Calculated properties

Crystal	Symmetry	System	Functional	Result
WO2 (tungsten(IV) oxide)	I41/amd, tetragonal	-	revTPSS	density of states within about 0.2 eV of the Fermi energy 0.286 states/eV per atom
Sn2CS2	I4/mmm	-	DFT-LDA	heat of formation 0.42 eV per atom
In8Te3Se3S2	P3m1, trigonal	[1-100], [0001] shear strain component = +4.5%	hybrid DFT (HSE06)	calculated band-gap energy 0.69 eV
FeNiO2	R-3m, rhombohedral	-	DFT (r2SCAN)	calculated band-gap energy 0.00 eV
KLiH2Te2	Pm, monoclinic	uniaxial [001] strain of -0.8%	DFT (PBE)	mean atomic volume 28.8 Å³/atom
Ge2Sb2Te5 (GST225)	Cm, monoclinic	uniaxial [001] strain of +2.4%	PET-OMat-S (machine-learned potential)	mean atomic volume 32.8 Å³/atom
CsCl-type AgLi	-	-	DFT (PBE)	density of states within about 0.2 eV of the Fermi energy 0.291 states/eV per atom; average vF 8.930 10⁵ m/s; Voigt–Reuss–Hill shear modulus 14.16 GPa; aggregate Young's modulus Y (VRH) 38.19 GPa; elastic stiffness coefficient c11 47.52 GPa; elastic stiffness coefficient c12 39.07 GPa
CaGe2	P63mc	-	PET-MAD-S 1.6 (machine-learned potential)	mean atomic volume 23.5 Å³/atom